Computed values

| Crystal | Symmetry | System | Functional | Remark | Result |
|---|---|---|---|---|---|
| dititanium nitride(10-10) | P-31m, No. 162 | thickness t = 11.8 Å | HISS | - | theoretical band gap 0.00 eV |
| TaMnNi3Rh3 | Amm2 | - | MACE-MPA-0 (machine-learned potential) | - | transverse elastic wave velocity in the polycrystal 3.095 km/s; Debye temperature Θ_D from the average sound velocity 432.4 K |
| VBa₂S₄ | I4/mmm, No. 139 | Fe incorporated on the vanadium sublattice, on 1 of 5 sublattice sites | DFT (PBEsol) | doubtful | DOS within ~0.4 eV of E_F 0.436 states/eV per atom; spin polarization P close to the Fermi level 52.49 %; net μ_spin per cell 1.845 μB; largest atomic spin magnetic moment 0.686 μB |
| NiCuLaGe₂ | Cmme, No. 67 | Si incorporated on the Ge sublattice (5-fold site), on 1 of 12 sublattice sites | r2SCAN meta-GGA | - | a-axis length 5.956 Å; length of lattice vector b 5.969 Å; c 9.813 Å; average bond length at the dopant site (5 nearest neighbors) 2.408 Å; lattice volume change on a per-atom basis -0.439 % |
| L12 Pd₃V | - | La incorporated on the vanadium sublattice, on 1 of 8 sublattice sites | r2SCAN meta-GGA | doubtful | lattice volume change on a per-atom basis 3.008 % |
| Ga₃NiRh₂ | P4/mmm, No. 123 | - | DFT (PBEsol) | - | V/N 12.9 Å3/atom |
| ordered CdSe₀.₅Te₀.₅(110) | Pmc2₁, No. 26 | thickness t = 11.5 Å | BLYP | doubtful: it includes the strain energy of another functional's geometry | surface energy σ 0.13 J/m² |
| PdPtCo₃ | R3m, No. 160 | neutral antisite Pt on the Pd sublattice, supercell of 35 atoms | r2SCAN meta-GGA | - | mean radial shift ⟨Δr⟩ of the defect's first neighbours (negative if inward) -0.003 Å; maximum host-atom displacement 0.020 Å |
| GaPtCoMn(110) | F-43m, No. 216 | thickness t = 8.4 Å | DFT (PBEsol) | - | theoretical band gap 0.00 eV |
| ordered Mg₀.₂₅Cd₀.₅Hg₀.₂₅Te | I-42m, No. 121 | Ga incorporated on the Hg sublattice, on 1 of 4 sublattice sites | HSE06 hybrid DFT | - | theoretical energy gap between occupied and unoccupied states 0.000 eV |
| SnGaBa₂As(010) | P2₁/m, No. 11 | thickness t = 4.6 Å | HSE06 hybrid DFT | - | theoretical band gap 1.42 eV |
| ordered Hf₀.₇₅Zr₀.₂₅O₂ | Pmm2, No. 25 | neutral native Zr interstitial, 24-site supercell, all Δμ = 0 relative to the elemental phases | DFT-LDA | doubtful: it includes the strain energy of another functional's geometry | energy of formation 2.44 eV |
| SrGeOSe₂(100) | P2₁2₁2₁, No. 19 | thickness t = 4.6 Å | BEEF-vdW | - | electron affinity χ 3.49 eV |
| ScPtGa | P-6m2 | Nb substituting for Sc, 1 in 12 | HSE06 hybrid DFT | doubtful: the cells may differ in a second way, such as a distortion that only some of them made, so their differences needn't come from the stated change | substitution energy E_sub 1.30 eV |
| VAgBaTe₃(010) | P2₁/m, No. 11 | thickness t = 8.5 Å | DFT (PBEsol) | - | E_vac − E_VBM 3.86 eV |
| Cu2ZnGeTe4 | I-4 | Ta substituting for Cu (site 2 of 2), 1 in 8 | DFT (PBEsol) | doubtful | net μ_spin per cell 0.000 μB; largest atomic spin magnetic moment 0.000 μB |
| CoPdP | P4/nmm | - | HSE06 hybrid DFT | - | theoretical band gap 0.00 eV |
| UGeTe | I4/mmm, No. 139 | neutral vacancy on the U sublattice, supercell of 30 atoms | DFT (PBEsol) | - | DOS within ~0.4 eV of E_F 1.882 states/eV per atom; spin polarization P close to the Fermi level 62.73 %; net μ_spin per cell 14 μB; largest atomic spin magnetic moment 1.569 μB |
| Ag2SeO4 | Fddd | (001) surface, 6.3 Å film | HISS | - | theoretical minimum direct energy gap 4.042 eV |
| ZnBa(11-20) | P6₃/mmc, No. 194 | thickness t = 11.5 Å | HSE06 hybrid DFT | - | DOS within ~0.2 eV of E_F 0.657 states/eV per atom |
| InMgCa₃(001) | Cmcm, No. 63 | thickness t = 8.2 Å | r2SCAN meta-GGA | - | mean distance to the closest neighbouring atom 3.312 Å; slab thickness between the outermost nuclei 5.723 Å; closest atom–atom distance 3.264 Å |
| CuNiCo₂(100) | I-4m2, No. 119 | thickness t = 5.3 Å | DFT (PBEsol) | - | work function Φ 4.88 eV |
| HfSeTe | - | neutral vacancy on the Hf sublattice (next to 4 Se and 2 Te) in a sheet, supercell of 27 atoms | r2SCAN meta-GGA | doubtful | E_vac − E_VBM 5.49 eV |
| ordered BaAl₄Se₀.₅S₆.₅ | P1, No. 1 | - | HSE06 hybrid DFT | - | a-axis length 5.944 Å; length of lattice vector b 6.264 Å; c 15.02 Å |
| RuIr₅Ta₂Si₄ | I4/mmm, No. 139 | - | OFR2 | - | formation energy per atom -0.57 eV atom⁻¹ |
| Ga6P5As | P31m | (10-10) surface, 11.6 Å film | HSE06 hybrid DFT | - | theoretical minimum direct energy gap 2.387 eV |
| RhZrP | Pnma, No. 62 | Au incorporated on the Rh sublattice, on 1 of 8 sublattice sites | r2SCAN meta-GGA | - | a-axis length 6.542 Å; length of lattice vector b 3.812 Å; c 7.449 Å; average bond length at the dopant site (12 nearest neighbors) 2.833 Å; lattice volume change on a per-atom basis 1.299 % |
| VMoSe₄ | Pmma, No. 51 | Cl incorporated on the Se sublattice (next to 1 Mo and 2 V), Cl doping level: 6.25% | PBEsol+DMFT | - | long-time d-shell moment in the paramagnet (maximum over sites) 0.484 μB; largest unscreened (instantaneous) d-shell local moment 1.904 μB |
| ordered In₀.₂₅Ga₀.₂₅Al₀.₅P | P222₁, No. 17 | Zn incorporated on the Ga sublattice, on 1 of 4 sublattice sites | DFT-LDA | - | theoretical widest gap in the density of states around E_F 1.332 eV; theoretical energy gap between occupied and unoccupied states 0.000 eV |
| NiV | Pnma, No. 62 | Au incorporated on the Ni sublattice (11-fold site), on 1 of 16 sublattice sites | HSE06 hybrid DFT | - | substitution energy E_sub 0.91 eV |
| Ga₅N₂As₃ | C2, No. 5 | - | B1WC | - | theoretical widest gap in the density of states around E_F 1.049 eV; theoretical energy gap between occupied and unoccupied states 1.049 eV |
| LaGa2SiGe | P3m1 | - | DFT (PBEsol) | - | V/N 21.7 Å3/atom |